Simulation summary

- tetragonal Ta<sub>2</sub>SiP<sub>3</sub> in No. 115: DFT-PBEsol average DOS within approximately ±0.2 eV of the Fermi level 0.259 states/eV per atom, Hill shear modulus 98.94 GPa, E<sub>VRH</sub> 251.9 GPa, elastic stiffness coefficient c<sub>11</sub> 264.9 GPa, elastic stiffness coefficient c<sub>12</sub> 144.8 GPa, elastic stiffness coefficient c<sub>13</sub> 112.8 GPa
- SrLaAgSn in F-43m: WC ΔH<sub>f</sub> -0.54 eV atom⁻¹